First-principles data

1. AcRhPO (No. 129): r²SCAN free-carrier plasma energy without interband screening 3.41 eV, lowest unscreened intraband plasma energy over electric-field directions 0.29 eV, lowest plasmon energy ħω_pl 14.77 eV, opaque-surface solar absorptance α_sol 63 %, daylight transmission at 10 nm thickness 41 %, width of the hyperbolic region 0.84 eV
2. Ta₃V₃Rh₂ (No. 25): r²SCAN free-carrier plasma energy without interband screening 3.48 eV, lowest unscreened intraband plasma energy over electric-field directions 3.37 eV, lowest plasmon energy ħω_pl 10.58 eV, plasmonic quality factor −ε1/ε2 at 633 nm 0.16, opaque-surface solar absorptance α_sol 33 %, daylight transmission at 10 nm thickness 11 %
3. V₄Ru₅Ge (No. 123): r²SCAN free-carrier plasma energy without interband screening 4.02 eV, lowest unscreened intraband plasma energy over electric-field directions 2.16 eV, lowest plasmon energy ħω_pl 16.47 eV, opaque-surface solar absorptance α_sol 39 %, daylight transmission at 10 nm thickness 12 %, width of the hyperbolic region 0.00 eV
4. Ag₃Zn₁₂Ga (No. 123): r²SCAN free-carrier plasma energy without interband screening 8.66 eV, lowest unscreened intraband plasma energy over electric-field directions 7.95 eV, lowest plasmon energy ħω_pl 11.50 eV, plasmonic quality factor −ε1/ε2 at 633 nm 2.7, opaque-surface solar absorptance α_sol 12 %, daylight transmission at 10 nm thickness 20 %
5. Hf₃Zr₂Ge₃ (No. 193): r²SCAN free-carrier plasma energy without interband screening 2.89 eV, lowest unscreened intraband plasma energy over electric-field directions 2.48 eV, lowest plasmon energy ħω_pl 18.35 eV, opaque-surface solar absorptance α_sol 48 %, daylight transmission at 10 nm thickness 21 %, width of the hyperbolic region 0.00 eV
6. NbRe (No. 221): r²SCAN free-carrier plasma energy without interband screening 5.41 eV, lowest plasmon energy ħω_pl 14.90 eV, plasmonic quality factor −ε1/ε2 at 633 nm 0.08, opaque-surface solar absorptance α_sol 39 %, daylight transmission at 10 nm thickness 17 %, ⟨ε2^inter⟩ (800–2500 nm) 36
7. Y₄Ni₃In₁₆ (No. 123): r²SCAN free-carrier plasma energy without interband screening 3.47 eV, lowest unscreened intraband plasma energy over electric-field directions 2.41 eV, lowest plasmon energy ħω_pl 12.35 eV, plasmonic quality factor −ε1/ε2 at 633 nm 0.13, opaque-surface solar absorptance α_sol 35 %, daylight transmission at 10 nm thickness 15 %
8. BaPd3In2 (Cmcm): r²SCAN free-carrier plasma energy without interband screening 3.49 eV, lowest unscreened intraband plasma energy over electric-field directions 2.70 eV, lowest plasmon energy ħω_pl 9.37 eV, plasmonic quality factor −ε1/ε2 at 633 nm 0.51, opaque-surface solar absorptance α_sol 39 %, daylight transmission at 10 nm thickness 33 %
9. KNa2 (P63/mmc): r²SCAN free-carrier plasma energy without interband screening 4.01 eV, lowest plasmon energy ħω_pl 4.96 eV, plasmonic quality factor −ε1/ε2 at 633 nm 7.6, opaque-surface solar absorptance α_sol 9 %, daylight transmission at 10 nm thickness 86 %, width of the hyperbolic region 0.00 eV
10. LaRhZn₂ (No. 63): r²SCAN free-carrier plasma energy without interband screening 4.02 eV, lowest unscreened intraband plasma energy over electric-field directions 2.88 eV, lowest plasmon energy ħω_pl 11.99 eV, opaque-surface solar absorptance α_sol 42 %, daylight transmission at 10 nm thickness 25 %, width of the hyperbolic region 0.00 eV
11. CaNiCuP₂ (No. 119): r²SCAN free-carrier plasma energy without interband screening 4.30 eV, lowest plasmon energy ħω_pl 17.65 eV, plasmonic quality factor −ε1/ε2 at 633 nm 0.10, opaque-surface solar absorptance α_sol 53 %, daylight transmission at 10 nm thickness 43 %, width of the hyperbolic region 0.07 eV
12. TiNbZnSn (No. 47): r²SCAN free-carrier plasma energy without interband screening 4.65 eV, lowest unscreened intraband plasma energy over electric-field directions 4.49 eV, lowest plasmon energy ħω_pl 16.44 eV, opaque-surface solar absorptance α_sol 44 %, daylight transmission at 10 nm thickness 27 %, width of the hyperbolic region 0.00 eV
13. Ba₃LaTa₂O₉ (No. 164): r²SCAN free-carrier plasma energy without interband screening 2.61 eV, lowest unscreened intraband plasma energy over electric-field directions 2.46 eV, lowest plasmon energy ħω_pl 1.21 eV, width of the transparency window above the plasmon 0.00 eV, opaque-surface solar absorptance α_sol 79 %, daylight transmission at 10 nm thickness 96 %
14. YMgPt₂Ge₂ (No. 164): r²SCAN free-carrier plasma energy without interband screening 5.46 eV, lowest unscreened intraband plasma energy over electric-field directions 4.11 eV, lowest plasmon energy ħω_pl 16.49 eV, plasmonic quality factor −ε1/ε2 at 633 nm 0.27, opaque-surface solar absorptance α_sol 43 %, daylight transmission at 10 nm thickness 43 %
15. Sr₂Pt₂Bi (No. 15): r²SCAN+rVV10 free-carrier plasma energy without interband screening 2.66 eV, lowest unscreened intraband plasma energy over electric-field directions 2.04 eV, lowest plasmon energy ħω_pl 11.45 eV, opaque-surface solar absorptance α_sol 52 %, daylight transmission at 10 nm thickness 31 %, width of the hyperbolic region 0.00 eV
16. Ca4Pd3Si (Pmm2): r²SCAN free-carrier plasma energy without interband screening 3.34 eV, lowest unscreened intraband plasma energy over electric-field directions 1.52 eV, lowest plasmon energy ħω_pl 7.91 eV, plasmonic quality factor −ε1/ε2 at 633 nm 0.24, opaque-surface solar absorptance α_sol 44 %, daylight transmission at 10 nm thickness 38 %
17. CaPtCuAl5 (Imm2): r²SCAN free-carrier plasma energy without interband screening 5.15 eV, lowest unscreened intraband plasma energy over electric-field directions 4.70 eV, lowest plasmon energy ħω_pl 15.07 eV, opaque-surface solar absorptance α_sol 38 %, daylight transmission at 10 nm thickness 16 %, width of the hyperbolic region 0.00 eV
18. Y₅In₂Ga₂ (No. 64): r²SCAN free-carrier plasma energy without interband screening 1.95 eV, lowest unscreened intraband plasma energy over electric-field directions 1.64 eV, lowest plasmon energy ħω_pl 12.89 eV, plasmonic quality factor −ε1/ε2 at 633 nm 0.29, opaque-surface solar absorptance α_sol 45 %, daylight transmission at 10 nm thickness 37 %
19. ZnInSn (No. 2): r²SCAN free-carrier plasma energy without interband screening 8.02 eV, lowest unscreened intraband plasma energy over electric-field directions 7.42 eV, lowest plasmon energy ħω_pl 12.27 eV, plasmonic quality factor −ε1/ε2 at 633 nm 1.6, opaque-surface solar absorptance α_sol 15 %, daylight transmission at 10 nm thickness 12 %
20. Sc2C (P63/mmc): r²SCAN free-carrier plasma energy without interband screening 2.09 eV, lowest unscreened intraband plasma energy over electric-field directions 1.41 eV, lowest plasmon energy ħω_pl 5.35 eV, opaque-surface solar absorptance α_sol 61 %, daylight transmission at 10 nm thickness 36 %, width of the hyperbolic region 0.00 eV
21. Sc₂Rh₄GaSn (No. 166): r²SCAN free-carrier plasma energy without interband screening 3.92 eV, lowest plasmon energy ħω_pl 14.32 eV, opaque-surface solar absorptance α_sol 51 %, daylight transmission at 10 nm thickness 33 %, width of the hyperbolic region 0.00 eV, ⟨ε2^inter⟩ (800–2500 nm) 16
22. BaRuIrSi₂ (No. 119): r²SCAN free-carrier plasma energy without interband screening 3.61 eV, lowest unscreened intraband plasma energy over electric-field directions 3.11 eV, lowest plasmon energy ħω_pl 13.08 eV, opaque-surface solar absorptance α_sol 54 %, daylight transmission at 10 nm thickness 36 %, width of the hyperbolic region 0.04 eV
23. SrP5 (P21/m): r²SCAN free-carrier plasma energy without interband screening 1.92 eV, lowest unscreened intraband plasma energy over electric-field directions 0.88 eV, lowest plasmon energy ħω_pl 16.08 eV, interband absorption edge 0.49 eV, opaque-surface solar absorptance α_sol 72 %, daylight transmission at 10 nm thickness 58 %
24. Ca₂PtAu (No. 11): r²SCAN free-carrier plasma energy without interband screening 4.36 eV, lowest unscreened intraband plasma energy over electric-field directions 3.47 eV, lowest plasmon energy ħω_pl 1.27 eV, width of the transparency window above the plasmon 0.00 eV, opaque-surface solar absorptance α_sol 50 %, daylight transmission at 10 nm thickness 31 %
25. Ru₂ZrGa (No. 123): r²SCAN free-carrier plasma energy without interband screening 4.83 eV, lowest unscreened intraband plasma energy over electric-field directions 4.54 eV, lowest plasmon energy ħω_pl 15.93 eV, opaque-surface solar absorptance α_sol 48 %, daylight transmission at 10 nm thickness 20 %, width of the hyperbolic region 0.00 eV
26. La₂Au₃Zn₆ (No. 189): r²SCAN free-carrier plasma energy without interband screening 3.67 eV, lowest unscreened intraband plasma energy over electric-field directions 3.11 eV, lowest plasmon energy ħω_pl 11.72 eV, plasmonic quality factor −ε1/ε2 at 633 nm 0.62, opaque-surface solar absorptance α_sol 32 %, daylight transmission at 10 nm thickness 26 %
27. AgGa₈Al₂ (No. 123): r²SCAN free-carrier plasma energy without interband screening 9.05 eV, lowest unscreened intraband plasma energy over electric-field directions 7.16 eV, lowest plasmon energy ħω_pl 13.86 eV, plasmonic quality factor −ε1/ε2 at 633 nm 1.9, opaque-surface solar absorptance α_sol 12 %, daylight transmission at 10 nm thickness 8 %
28. CuSnSb2 (I-42d): r²SCAN+rVV10 free-carrier plasma energy without interband screening 4.27 eV, lowest unscreened intraband plasma energy over electric-field directions 4.22 eV, lowest plasmon energy ħω_pl 14.05 eV, opaque-surface solar absorptance α_sol 53 %, daylight transmission at 10 nm thickness 42 %, width of the hyperbolic region 0.00 eV
29. SmCuPb (No. 194): r²SCAN free-carrier plasma energy without interband screening 2.85 eV, lowest unscreened intraband plasma energy over electric-field directions 2.01 eV, lowest plasmon energy ħω_pl 13.33 eV, plasmonic quality factor −ε1/ε2 at 633 nm 0.15, opaque-surface solar absorptance α_sol 47 %, daylight transmission at 10 nm thickness 34 %
30. Ca6Pd2Si (P-62m): r²SCAN free-carrier plasma energy without interband screening 2.72 eV, lowest unscreened intraband plasma energy over electric-field directions 2.43 eV, lowest plasmon energy ħω_pl 9.24 eV, plasmonic quality factor −ε1/ε2 at 633 nm 0.22, opaque-surface solar absorptance α_sol 50 %, daylight transmission at 10 nm thickness 42 %
31. Ca₃PtIn₃Si₂ (No. 189): r²SCAN free-carrier plasma energy without interband screening 3.21 eV, lowest plasmon energy ħω_pl 13.06 eV, opaque-surface solar absorptance α_sol 47 %, daylight transmission at 10 nm thickness 20 %, width of the hyperbolic region 0.00 eV, ⟨ε2^inter⟩ (800–2500 nm) 17
32. La2Rh2Ir5 (R-3m): r²SCAN free-carrier plasma energy without interband screening 3.27 eV, lowest unscreened intraband plasma energy over electric-field directions 2.47 eV, plasmonic quality factor −ε1/ε2 at 633 nm 0.29, opaque-surface solar absorptance α_sol 34 %, daylight transmission at 10 nm thickness 15 %, width of the hyperbolic region 0.00 eV